Compound & Case & Theory & Remark & ⁷¹Ga quadrupolar coupling constant C_Q [MHz] \\
\hline
reduced-density amorphous InGaZnO4 (ρ = 5.53 g cm⁻³) & Ga atom (bonded to 4 O at 1.82 to 1.91 Å), quenched structure 2, no defects & r2SCAN with semicore states & such values missed their lab check; a learned potential made the glass & -18.5 \\